First-principles data

According to PBEsol, a neutral Mo-site vacancy in Zr3MoRh2 (space group P4/mmm, #123) (relative to the pure elements, supercell of 24 atoms) has an E_form of 1.50 eV. At the SevenNet-l3i5 (machine-learned potential) level, a neutral Ge-site vacancy (site 5 of 8) in ordered GeS0.125Se0.375Te0.5 (space group Pm, #6) (relative to the pure elements, supercell of 32 atoms) (remark: doubtful: it includes the strain energy of another functional's geometry) shows an E_form of 0.06 eV. According to rev-vdW-DF2, a neutral Ga vacancy (9-fold site) in Sr2IrGa2 (space group C2/m) (30-atom cell, from the pure elements) (remark: doubtful: it includes the strain energy of another functional's geometry) has an E_form of 1.39 eV. At the PBEsol level, a neutral Ga vacancy (site 2 of 3) in Ga2AlP3 (space group P-4m2) (48-atom cell, from the pure elements) shows an E_form of 4.44 eV.